AlGa3N3P in Cm; r2SCAN+D3(BJ)-ATM; energy of mixing from Ga4N3P and Al4N3P in the Cm structure: -4.135 meV/atom
Pd5Pt intermetallic in P4/mmm; HSEsol (remark: doubtful: it relaxed to a cell whose proportions differ from the given one's by over 8%); volume: 14.5 Å³/atom
VF2Cl2 in P2/c, P = 6 GPa; rVV10; volume: 15.6 Å³/atom
LaBrI2 in Cmcm, +1.5% biaxial strain in the (010) plane; rVV10; lowest optical phonon at the zone centre (negative if imaginary): 46.76 cm⁻¹
BeCdZn2S4 in R3m, -1.5% biaxial strain in the (0001) plane; MGGAC; computed band gap: 2.65 eV
Hf5TiMo2Ga4 intermetallic in Cm; vdW-DF2 (remark: doubtful: it includes the strain energy of another functional's geometry); energy of formation: -0.21 eV/atom
niobium carbide Nb3C2 in R-3c; DFT-PBEsol (remark: without LO-TO splitting); top optical phonon: 671 cm-1
InAlSb2 in P3m1; r2SCAN0; computed band gap: 1.94 eV